r2SCAN gives an In atom (with a share of the trapped electrons; neighbours O at 2.12, 2.13, 2.21 and 2.27 Å; nearest metal In at 2.83 Å; 1.78 Å from the defect) at an O vacancy holding one H (charge -1; as H on metal; the missing O was bonded to 3 In and 1 Ga; nearest metals In at 1.6 Å, In at 1.8 Å, In at 2.2 Å, Zn at 3.5 Å and Ga at 3.6 Å) in amorphous form of InGaZnO4 (remark: a learned potential made the glass; metals trap two of the electrons, and in HSE06 such forms are almost never as stable as charge +1) a gain of s electrons in the atom's sphere (relative to the same atom without the defect) of 0.07.